Simulation summary

Crystal  Case  Method  Remark  Result
C11b WSi2 with Ti substituted on W sites at the (114)[1-10] symmetric tilt grain boundary  substituting for W 1.1 Å from the boundary plane, one solute atom per 0.82 nm²  r2SCAN meta-GGA  not checked against measurements  segregation energy relative to a substitutional site in bulk WSi2 (negative = favorable segregation) -0.17 eV
Cu substituting for W at the coincidence interface of tetragonal WSi2(110) with Si-terminated 3C-SiC(111)  substituting on the most open W site, one solute atom per 0.71 nm², matched at 4:9 surface cells, rotated by 0.2°, SiC strained by -1.7% and -2.5%  r2SCAN meta-GGA  not checked against measurements; an idealized interface, with no sites tried inside the SiC  segregation energy relative to a substitutional site in bulk WSi2 (negative = favorable segregation) -1.86 eV
Cu substituting for Si at the tetragonal WSi2(110)/Ta-terminated WC-type TaN(0001) coincidence interface  one solute atom per 0.71 nm², matched at 4:9 surface cells, rotated by 0.2°, TaN strained by 3.1% and 2.3%  RPBE  not checked against measurements; an idealized interface, with no sites tried inside the TaN  energy of the solute at its most stable segregation site minus that on a substitutional site in bulk WSi2 -0.55 eV